Calculated properties

r2SCAN on HSE06 geometries predicts that silver on the silicon site (AgSi) in 3C-SiC (3C polytype, charge -2, spin 1/2, about C3v symmetry, nucleus: Si with 4 C at 1.84 to 1.91 Å, 1.84 Å from the atom with the most spin, mean of 3 alike) (remark: the isotropic part lacks core polarization) has a ²⁹Si a<sub>iso</sub> of 21.1 MHz and an A<sub>dip</sub>(²⁹Si) (A∥ = A<sub>iso</sub> + 2A_dip) of 0.05 MHz.

r2SCAN on HSE06 geometries gives the gallium–nickel complex (Ga<sub>Si</sub>–Ni<sub>i</sub>) in diamond cubic Si (Fd-3m) (charge 0, spin 1/2, about Cs symmetry, nucleus: Si with 1 Ni at 2.33 Å, 3 Si at 2.34 to 2.37 Å and 1 Ga at 2.55 Å, 2.33 Å from the atom with the most spin, mean of 2 alike) (remark: the isotropic part lacks core polarization) a ²⁹Si a<sub>iso</sub> of -9.34 MHz and an A<sub>dip</sub>(²⁹Si) (A∥ = A<sub>iso</sub> + 2A_dip) of -10.4 MHz.